First-principles data

With rev-vdW-DF2, we obtain for EtCpH adsorbed on Al-terminated RuAl(100) (EtCpH: 1-ethylcyclopentadiene) a minimum bond length from adsorbed-species carbon to surface aluminum of 2.13 Å and a r$_{max}$(C–C), adsorbate-internal bonds of 1.56 Å. With rev-vdW-DF2, we obtain for CH$_3$(ads) on (Al,Sc)-terminated Al$_3$Sc(111) with preadsorbed Al (16.4 nm⁻²) (supercell area of 1.16 nm²) (remark: the surface itself rearranges) a minimum bond length from adsorbed-species carbon to surface aluminum of 1.97 Å and a r(C–H) within the adsorbate of 1.10 Å. With rev-vdW-DF2, we obtain for CH$_3$CNCH$_3$* on Al-terminated θ-CuAl$_2$(001) a minimum bond length from adsorbed-species carbon to surface aluminum of 2.05 Å, a minimum bond length from adsorbed-species nitrogen to surface aluminum of 1.87 Å, a carbon–carbon bond length in the adsorbate of 1.52 Å and a longest C-N bond length in the adsorbate of 1.45 Å. Calculations on Al(C$_2$H$_5$)$_3$I on the Al-terminated (110) surface of Al$_3$Ti with rev-vdW-DF2 yield a minimum bond length from adsorbed-species carbon to surface aluminum of 2.10 Å, a minimum bond length from adsorbed-species iodine to surface aluminum of 2.90 Å, a longest Al-C bond length in the adsorbate of 2.25 Å, a r$_{max}$(C–C), adsorbate-internal bonds of 1.54 Å and a r(Al–I) within the adsorbate of 2.72 Å.